{"compound": "Mg substituting for Sc at the Σ5 (310)[001] symmetric tilt grain boundary in L12 Al3Sc", "system": "substituting for Sc 1.9 Å from the boundary plane, one solute atom per 1.06 nm²", "method": "r2SCAN", "remark": "not checked against measurements", "solute binding energy relative to a substitutional site in bulk Al3Sc, negative if bound [eV]": -0.52}
{"compound": "Ru replacing Al at the coincidence interface between Al3Sc(111) and Ti(0001)", "system": "replacing one Al atom 3.6 Å from the interface, one solute per 0.87 nm², 1:4 commensurate surface cells, twist angle 0°, in-plane strains of -1.6% and -1.6% in Ti", "method": "r2SCAN", "remark": "not checked against measurements; an idealized interface, with no sites tried inside the Ti", "solute binding energy relative to a substitutional site in bulk Al3Sc, negative if bound [eV]": 0.20}
{"compound": "Cu substituting for Al at the coincidence interface of Al3Sc(111) with N-terminated WC-type TaN(0001)", "system": "substituting on the most open Al site, one solute atom per 0.87 nm², matched at 1:4 surface cells, rotated by 0°, TaN strained by -1.6% and -1.6%", "method": "r2SCAN", "remark": "not checked against measurements; an idealized interface, with no sites tried inside the TaN", "solute binding energy relative to a substitutional site in bulk Al3Sc, negative if bound [eV]": 0.08}